Calculated properties

titanium aluminum nitride Ti₂AlN (P6₃/mmc), V_N–O complex; r²SCAN+rVV10 on rescaled r²SCAN geometries (remark: not checked against measurements); log10 of the vacancies per host atom needed to trap half of the O (100 °C) -34.5; log10 of the vacancies per host atom needed to trap half of the O (400 °C) -19.4; log10 of the vacancies per host atom needed to trap half of the O (800 °C) -12.3
CoSi2 (Fm-3m), O trapped at a vacancy of Si; r²SCAN+rVV10 on rescaled r²SCAN geometries (remark: not checked against measurements); log10 of the vacancies per host atom needed to trap half of the O (100 °C) -5.4; log10 of the vacancies per host atom needed to trap half of the O (400 °C) -2.9; log10 of the vacancies per host atom needed to trap half of the O (800 °C) -1.6
nickel monosilicide (NiSi) (Pnma), V_Ni–O complex; r²SCAN+rVV10 on rescaled r²SCAN geometries (remark: not checked against measurements); log10 of the vacancies per host atom needed to trap half of the O (100 °C) -29.9; log10 of the vacancies per host atom needed to trap half of the O (400 °C) -16.6; log10 of the vacancies per host atom needed to trap half of the O (800 °C) -10.4